Calculated properties

Ba₂SO in Cc, #9 by TM (remark: doubtful: it includes the strain energy of another functional's geometry) => energy relative to the Pnnm order -2.521 meV/atom